Formula  Space group  Functional  Remark  ΔH_mix relative to Sr2VTaO6 (P4/mmm) and Ca2VTaO6 (P4/mmm) [meV/atom]
SrCaVTaO6  Pmmm, no. 47  r²SCAN  doubtful: it includes the strain energy of another functional's geometry  0.634